Calculated properties

Compound; Space group; System; Functional; Remark; Result
LiH3O2; C2/m; -; rev-vdW-DF2; doubtful; hole mass (harmonic mean over directions) 3.378 m_e
Hf2CoNiSi2; R3m; neutral Co vacancy, 24-atom cell, from the pure elements; MACE-MPA-0 (machine-learned potential); -; formation energy 1.00 eV
CdC4N2H4Cl2; C2/m; (100) surface, 17.3 Å film; DFT-PBEsol; -; ionization potential 6.41 eV
Sn₂TeS₆; P3̄1m; -; rev-vdW-DF2; -; electron effective mass 0.59 m_e